* tetragonal Zn2SiO4 (#122): HSE06 hybrid DFT calculated widest gap near the Fermi level 4.744 eV, calculated gap between filled and empty levels 4.744 eV; vs lab value: Zn2SiO4 (willemite, R-3): band gap = 5.4 eV
* orthorhombic ordered In0.5Ga0.5Sb (#26): HSEsol calculated widest gap near the Fermi level 0.349 eV, calculated gap between filled and empty levels 0.349 eV; vs lab value: In0.5Ga0.5Sb (alloy, F-43m): band gap = 0.34 eV